Calculated properties

## ScHf2N3 in P-3m1
r²SCAN results
surface energy of the most stable facet and termination: 1.64 J m-2
Φ (lowest-energy face, lowest-energy termination): 1.93 eV

## Sc6FeAs2 in P-62m
r²SCAN results
surface energy of the most stable facet and termination: 1.00 J m-2
Φ (lowest-energy face, lowest-energy termination): 3.14 eV

## Sc3NiSi3 in C2/m
GGA-PBEsol results
surface energy of the most stable facet and termination: 1.34 J m-2
Φ (lowest-energy face, lowest-energy termination): 3.10 eV

## W2AlSi3 in P4mm
r²SCAN results
surface energy of the most stable facet and termination: 2.09 J m-2
Φ (lowest-energy face, lowest-energy termination): 4.45 eV

## BaLa2Ru in Pmmn
r²SCAN results
surface energy of the most stable facet and termination: 0.33 J m-2
Φ (lowest-energy face, lowest-energy termination): 2.38 eV

## ScCrC2 in P63/mmc
r²SCAN results
surface energy of the most stable facet and termination: 1.90 J m-2
Φ (lowest-energy face, lowest-energy termination): 3.85 eV

## Mn3Co2RhAs3 in Amm2
r²SCAN results
surface energy of the most stable facet and termination: 0.71 J m-2
Φ (lowest-energy face, lowest-energy termination): 4.80 eV

## Zr5O2 in C2/c
r²SCAN results
surface energy of the most stable facet and termination: 1.85 J m-2

## La7Os4C9 in C2/m
r²SCAN results
surface energy of the most stable facet and termination: 1.00 J m-2
Φ (lowest-energy face, lowest-energy termination): 2.91 eV

## Sr7Au3 in P63mc
r²SCAN results
surface energy of the most stable facet and termination: 0.41 J m-2
Φ (lowest-energy face, lowest-energy termination): 2.56 eV

## costibite cobalt antimony sulfide
r2SCAN+rVV10 results
surface energy of the most stable facet and termination: 0.86 J m-2

## MnGaSn in I4/mmm
r²SCAN results
surface energy of the most stable facet and termination: 0.65 J m-2
Φ (lowest-energy face, lowest-energy termination): 4.20 eV

## Tm4AsS3 in Pm-3m
r2SCAN+rVV10 results
surface energy of the most stable facet and termination: 0.89 J m-2

## LaRuGe in P4/nmm
r²SCAN results
surface energy of the most stable facet and termination: 0.42 J m-2
Φ (lowest-energy face, lowest-energy termination): 2.22 eV

## chalcopyrite ZnSnAs2 in I-42d
r2SCAN+rVV10 results
surface energy of the most stable facet and termination: 0.80 J m-2

## Hf3NbO in Pm-3m
r²SCAN results
surface energy of the most stable facet and termination: 1.61 J m-2
Φ (lowest-energy face, lowest-energy termination): 3.19 eV